The (10-10) surface of TaMnGe in P-62m (5.6 Å film) was studied in PBEsol, where its net magnetic moment μ equals 0.4 Bohr magnetons per atom.
Within DD-RSH-CAM, the point defect Ag_V in high-pressure delta-V₂O₅ (1 in 8) (remark: doubtful) is found to have a calculated widest gap in the density of states around E_F of 1.555 eV. Measurements on undoped V2O5 (Pmmn) find a band gap of 2.23 eV.
The point defect Bi_Se (site 5 of 5) in Pt₃TiS₃Se₅ in Cm, monoclinic (1 in 10) was studied in LDA (remark: doubtful: it includes the strain energy of another functional's geometry), where its substitution energy E_sub equals 0.6 eV.
The point defect Te_Se⁰ (site 3 of 3) in Cd₃Mg₂Se₃Te₂ in Cm, monoclinic (30-atom cell) was studied in r²SCAN, where its calculated widest gap in the density of states around E_F equals 0.985 eV and its calculated E_LUMO − E_HOMO equals 0.985 eV.
Mn₂Te₃ in P6₃/mcm, hexagonal was studied in PBEsol, where its average volume per atom equals 22 Å³/atom.
Within r²SCAN, the point defect Mo_Cr in Al₆CrHf in P4/mmm, tetragonal (1 in 4) is found to have a near-Fermi-level density of states (DOS, window half-width ≈ 0.4 eV) of 0.314 states/eV per atom, a spin polarization around the Fermi energy of -13.72 %, a net spin magnetization integrated over the cell of 8.059 Bohr magnetons and a highest spin moment of any atom of 2.996 Bohr magnetons.
The point defect Fe_W (site 2 of 2) in W₃TaSe₈ in P6̄m2, hexagonal (1 in 9) was studied in rev-vdW-DF2, where its a-axis length equals 3.341 angstrom, its length of lattice vector c equals 25.88 angstrom, its mean dopant-site bond length (CN = 6) equals 2.459 angstrom and its per-atom volume change ΔV/V_0 equals -0.515 %.
Within r²SCAN, the point defect Ni_Pd in Ga₄Ag₂PdBa in R3̄m, rhombohedral (1 in 4) is found to have a substitution energy E_sub of 0.7 eV.